Simulation summary

Q: What does hybrid DFT (HSE06) give for Si incorporated on the Hf sublattice next to La incorporated on the Hf sublattice in monoclinic HfO2 (remark: the host may rearrange around La_Hf–Si_Hf(+2); another spin is within 0.1 eV)?
A: The magnetic moment (q = +2) is 3 μB.

Task: estimate the hybrid DFT (HSE06) result for N incorporated on the C sublattice next to N incorporated on the C sublattice in 4H-SiC (P63mc).
Answer: magnetic moment (q = +2) 0 μB and magnetic moment (q = 0) 0 μB